Computed values

We ran LAK on r2SCAN geometries on an O atom (bonded to 1 In, 1 Ga and 1 Zn; 3.41 Å from the defect) at interstitial H (charge -1; as H on metal; nearest metals In at 1.9 Å, Ga at 2.0 Å, Zn at 2.6 Å, Ga at 3.1 Å and Zn at 3.4 Å) in amorphous InGaZnO4 (remark: such values missed their lab check; a learned potential made the glass; usually not the lowest form at this charge; the sign means little, as η is near 1) and found that its nuclear quadrupole coupling constant C_Q of ¹⁷O is 3.19 MHz.